First-principles data

MgCuP (space group #62), -1% biaxial strain parallel to (100); SevenNet-l3i5 (machine-learned potential); E$_{strain}$ 1.653 meV atom⁻¹; avg. in-plane stress (+ = tension) -1.811 GPa
HfZrSi$_2$O$_8$ (space group #6); SevenNet-l3i5 (machine-learned potential); volume per atom 11.0 Å³ per atom